Simulation summary

O₃PdPt₃Te (space group Pm, #6) | DFT-PBEsol | mean O-site bond distance (CN = 4): 2.122 angstrom